compound  system  theory  remark  result
a 6-atom Sn cluster on bare MgO(100)  lowest heaped or upright form  r2SCAN+rVV10  -  shortest Sn-Sn internuclear distance in the cluster 2.86 Å; d<sub>min</sub>(O_surf) 2.28 Å; cluster net charge from Bader analysis -0.14 e; total Hirshfeld spin moment of the cluster 0.0 μB; E<sub>adh</sub>, frozen free-cluster reference (positive = bound) 1.39 eV
Sn_4 on TiN(111) with the next N plane completely substituted by NH groups  lowest heaped or upright form  r2SCAN+rVV10  an idealized termination  shortest Sn-Sn internuclear distance in the cluster 2.80 Å; d<sub>min</sub>(N_surf) 2.34 Å; cluster net charge from Bader analysis 0.08 e; total Hirshfeld spin moment of the cluster 0.0 μB; E<sub>adh</sub>, frozen free-cluster reference (positive = bound) 1.32 eV